When the gas-phase dissociative ionization e⁻ + Co(CO)(NO)(OH2) → Co(CO)(NO) + H2O⁺ + 2 e⁻ is calculated with CCSD(T)//ωB97X-D3(BJ) (remark: not checked against measurements; some of this molecule's thresholds have a large triples correction), the thermodynamic threshold energy at 0 K is 13.51 eV.
We ran r²SCAN-D4//ωB97X-D3(BJ) on the gas-phase electron-impact dissociative ionization SiClBrI + e⁻ → Br⁺ + SiClI + 2e⁻ (remark: not checked against measurements) and found that its thermodynamic threshold energy at 0 K is 14.34 eV.
We ran harmonic transition-state theory on RPBE//rev-vdW-DF2 on the splitting of surface-bound SiClOC(CH3)(CHC(CH3)(O)) into surface-bound acac and SiCl fragments on the CoSi2(111) slab terminated by silicon (acac: acetylacetonate) and found that its log10(k_f/s⁻¹) at 200 °C is 2.5, its log10(k_f/s⁻¹) at 300 °C is 4.4, its log10(k_f/s⁻¹) at 400 °C is 5.7 and its log10 of the reverse rate constant in s⁻¹ at 300 °C, per site at unit coverages is 0.4.
When an O atom (bonded to 2 In, 1 Ga and 1 Zn at 1.98 to 2.21 Å) in amorphous InGaZnO_x (In/Ga/Zn molar ratio 4/1/1) (defect-free quenched configuration #4) is calculated with r²SCAN with semicore states (remark: such values missed their lab check; a learned potential made the glass), the ¹⁷O quadrupole coupling constant (C_Q) is -2.54 MHz.
We ran PBEsol ΔSCF on r²SCAN+rVV10 geometries on an Al atom (in AlCl2; bonded to 2 Cl, and to 2 Si of the surface) of reacted AlMeCl2 (split into AlCl2 (on Ni and Si) and CH3 (on Si)) on clean NiSi(010) (Pnma setting, b the shortest axis) (coverage = 0.89/nm2) (remark: not checked against measurements; the thin slab distorts; the surface is metastable, as it has a lower form; other products may be lower) and found that its core-level Al 2p3/2 binding-energy shift (relative to Al bonded to C and 2 Cl in gaseous AlMeCl2, after adding the adsorbate-free surface's work function) is -3.60 eV.
When a Pd_i center in C-type yttria is calculated with DD-RSH-CAM, the nearest-neighbor Pd-O distance (charge state +4) is 2.01 angstrom, the nearest-neighbor Pd-O distance (charge state +3) is 2.03 angstrom, the nearest-neighbor Pd-O distance (charge state +2) is 2.24 angstrom, the nearest-neighbor Pd-O distance (charge state +1) is 2.27 angstrom, the nearest-neighbor Pd-O distance (charge state 0) is 1.99 angstrom and the nearest-neighbor Pd-O distance (charge state -2) is 2.41 angstrom.
We ran HSE06 on r²SCAN+rVV10 geometries on a 3-layer stack of BN in Ab Ca Ab stacking (sites lettered from the bottom, anions in capitals, in an applied vertical field D/ε0, positive upward, atoms held fixed, steps are vacuum above minus below, without the applied field's own drop) (remark: not checked against measurements) and found that its potential jump in a -2 V/nm applied perpendicular field is -1210.5 mV, its potential jump in a 0 V/nm applied perpendicular field is 0.0 mV and its potential jump in a 2 V/nm applied perpendicular field is 1210.5 mV.
When SiH3(NMe2) adsorbed on hydroxylated wurtzite ZnO(10-10), with 3.0 terminal OH, 3.0 bridging OH and 3.0 H2O per nm² (molecular adsorption, coverage 0.75 nm⁻²) is calculated with r²SCAN+rVV10 (remark: not checked against measurements; at best metastable, as a reacted form is lower in r2SCAN+rVV10), the E_ads (negative for stable adsorption) is -0.59 eV.
We ran rev-vdW-DF2 on CH2C(C)CH* dissociation into CH2CC* and CH* on Ru(0001) (remark: not checked against measurements) and found that its ΔE_rxn (species adsorbed separately) is -0.50 eV.
When Gd in place of Hf at the head-to-tail 90° domain wall on (011) in polar orthorhombic (Pca21) HfO2 (a twin that exchanges b and c, by the operation (a,c,b), charge -1, defect at (0.5, 0.5, 0) of the non-polar parent's cell, one defect per 74 Å² of wall, wall moving with oxygen staying in its cation tetrahedron) is calculated with HSE06 on r²SCAN+rVV10 geometries (remark: not checked against measurements; the periodic cell distorts the wall's potential step; the wall slides freely from some places; uncorrected for its images' field, which can attract the wall), the overall migration barrier of the domain wall past the defect in the easier direction is 0.237 eV and the overall activation energy for the domain wall to cross the defect, harder direction is 0.272 eV.
We ran HSE06 on r²SCAN geometries on a Ga atom (bonded to 4 O; 2.73 Å from the defect) at an O vacancy (charge +2; the missing O was bonded to 1 In and 2 Ga; nearest metals Ga at 2.4 Å, Zn at 2.7 Å, Ga at 2.7 Å, In at 2.8 Å and Zn at 2.8 Å) in a-InGaZnO4 (cooling rate 3 K/ps) (remark: such values missed their lab check; a learned potential made the glass) and found that its ⁷¹Ga C_Q is 19.7 MHz.
We ran rev-vdW-DF2 on CH3CHC adsorbed on Si-terminated IrSi(011) (axes b < a < c) and found that its sum of net atomic Bader charges over the adsorbate is -0.62 e, its ΔΦ upon adsorption (1 adsorbate per 1.57 nm²) is -0.27 eV and its maximum harmonic vibrational wavenumber of the adsorbate is 3013 1/cm.
When the Σ19 (116)[1-10] symmetric tilt grain boundary in fcc Rh is calculated with DFT-PBEsol (remark: the same calculation in r2SCAN missed its lab check), the specific grain boundary energy is 1.530 J m⁻².
When F_C-Vac_Si in 4H-silicon carbide (4H polytype, charge -2, spin 1/2, on the hexagonal site of Si and the quasi-cubic site of C, about C1 symmetry, nucleus: C with 3 Si at 1.78 to 1.79 Å, 3.35 Å from the atom with the most spin) is calculated with hybrid DFT (HSE06), the isotropic ¹³C hyperfine coupling constant is 20.5 MHz, the dipolar ¹³C hyperfine coupling constant T (A∥ = a_iso + 2T) is 5.15 MHz, the ∫(ρ↑ − ρ↓) dV over the atom's Voronoi cell is 0.054 electrons, the atomic s spin population ρ_s (PAW sphere) is 0.004 electrons and the local p-channel spin population (PAW-sphere projection) is 0.028 electrons.
We ran DFT (r2SCAN) on a Zn atom (neighbours O at 2.01, 2.06 and 2.11 Å; nearest metal Zn at 2.92 Å; 2.1 Å from the defect) with the most spin in its sphere at an O vacancy (charge +1; the missing O was bonded to 4 Zn; nearest metals Zn at 1.8 Å, Zn at 2.1 Å, Zn at 2.3 Å, Zn at 2.5 Å and Zn at 3.4 Å) in amorphous Ga-Zn oxide (Ga:Zn = 1:5) (remark: a learned potential made the glass; this form is never the stable one in HSE06) and found that its s contribution to the local spin moment in the PAW sphere is 0.065 electrons, its l = 1 projected spin population in the atom's PAW augmentation sphere is 0.038 electrons and its d-orbital spin population in the atom's PAW sphere is 0.007 electrons.
When *TiF2 + *H → *TiF + *HF on the mixed N/Ti-terminated TiN(100) surface is calculated with harmonic transition-state theory on RPBE//rev-vdW-DF2 (remark: freeing the products takes more than this barrier; a reactant or product has no intact minimum), the lg(k_f/s⁻¹) at 200 °C, site-normalised, unit coverages is -11.3, the lg(k_f/s⁻¹) at 300 °C, site-normalised, unit coverages is -7.0 and the lg(k_f/s⁻¹) at 400 °C, site-normalised, unit coverages is -4.0.
When the reaction [C6H17N2Si]* + CoCp2 → C5H5* + [C6H17N2Si]Co(C5H5)* (CoCp2 = bis(cyclopentadienyl)cobalt) at a full inhibitor layer of bis(dimethylamino)dimethylsilane (bound by SiMe2(NMe2)2 → SiC6H17N2* + ½ H2; 0.7 per nm²) on clean Co(0001) surface (A = 1.47 nm², P = 10 Pa) is calculated with transition-state theory on rev-vdW-DF2//r²SCAN+rVV10 (remark: not checked against measurements; the product can fall back, so it assumes a further step that takes 1 s; with estimated vibrations), the log10(r_net / s⁻¹) per site at 150 °C, competing reactions neglected is -5.7, the log10(r_net / s⁻¹) per site at 250 °C, competing reactions neglected is -6.9 and the log10(r_net / s⁻¹) per site at 350 °C, competing reactions neglected is -7.9.
When the reaction SiClOH* → SiOH* + Cl* on Si-terminated hexagonal MoSi2(10-11) is calculated with RPBE//rev-vdW-DF2 (remark: not checked against measurements), the ΔE_rxn (species adsorbed separately) is -0.26 eV.
We ran r²SCAN+rVV10 on the band of the bend of OH bonded to two Hf (the 3rd highest in wavenumber of 3 such; 2 modes per cell) at the reacting site before the step O-H* + SiMe3(NMe2) → O-SiMe3* + HNMe2 on hydroxylated (001) surface of monoclinic HfO2 with 7.6 bridging OH groups per nm² (1.1 nm² supercell) (remark: such values missed their lab check in r2SCAN+rVV10; less sure, as it couples to atoms that were held) and found that its harmonic frequency ω of the band's lowest-frequency mode is 625 1/cm and its highest harmonic frequency in the band is 636 1/cm.
We ran r²SCAN-D4//PBE0-D3(BJ) on the gas-phase reaction Nb(SiMe3)F4 → NbF4 + SiMe3 (remark: not checked against measurements) and found that its BDE_298 is 192.9 kJ mol⁻¹.
We ran scalar-relativistic r²SCAN on the beryllium–rhenium neutral-atom pair in isolation (lowest electronic state obtained, classical binary collision, repulsive part of the potential only, energy in the centre-of-mass frame) (remark: not checked against measurements) and found that its diffusion cross section at 100 eV is 2.36 Å², its diffusion cross section at 300 eV is 1.33 Å², its diffusion cross section at 1000 eV is 0.626 Å² and its diffusion cross section at 3000 eV is 0.276 Å².
When the second intermediate in the aqueous cleavage of the Si-O bond of Si(OH)3-OAl(OH)3⁻ (a cluster model of a silicate of Al) by HF2⁻ (3 further explicit waters, etchant at 1 mol/L, associative path; at this point: adduct) is calculated with B3LYP-D4/C-PCM (remark: continuum solvation is poor at so high a charge), the distance between the central Si and the leaving O is 1.863 angstrom, the Si–F bond distance (new bond) is 1.718 angstrom and the entering group–reaction centre–leaving group bond angle is 177 °.
When O on N's site next to interstitial N in wurtzite AlN [P63mc] (in its lowest form at each charge) is calculated with DFT (r2SCAN) (remark: not checked against measurements), the algebraically smallest eigenvalue of P_ij, the elastic dipole tensor, in the 0 charge state (positive if the crystal expands) is 7.2 eV, the intermediate eigenvalue of the elastic dipole tensor in charge state 0 (positive for lattice expansion) is 11.7 eV and the largest principal value of the elastic dipole tensor in charge state 0 (positive for lattice expansion) is 17.2 eV.
When an O atom (bonded to 1 In and 3 Zn at 1.94 to 2.13 Å) in amorphous In-Ga-Zn oxide (In:Ga:Zn = 1:1:4) (defect-free, quenched sample 1) is calculated with DFT (r2SCAN) (remark: such values missed their lab check; a learned potential made the glass), the ¹⁷O quadrupole coupling constant (C_Q) is 3.72 MHz and the electric field gradient asymmetry parameter is 0.35.